Computed values

Calculations on the 193Ir nuclear gamma resonance (NGR) spectrum of Sc2Rh3Ir3B4 (P2/m) with r²SCAN yield a ⟨δ⟩ relative to Ir metal of -0.03 mm/s.
Calculations on the 193Ir nuclear gamma resonance (NGR) spectrum of HfIr2 (I41/amd) with r²SCAN yield a ⟨δ⟩ relative to Ir metal of 0.58 mm/s.
Calculations on the 193Ir Mössbauer spectrum of V2WIr3 (P4/mmm) with r²SCAN yield a ⟨δ⟩ relative to Ir metal of 1.13 mm/s.
Calculations on the 193Ir nuclear gamma resonance (NGR) spectrum of Sc3Ir4Al (Pmmm) with r²SCAN yield a ⟨δ⟩ relative to Ir metal of 0.57 mm/s.